Calculated properties

PBE run on platinum nickel silicide (PtNi3Si8) (P4/mmm), Cu_Ni center (site 1 of 2), substituted fraction x = 1/6 finished: density of states within about 0.4 eV of the Fermi level = 0.326 states/eV per atom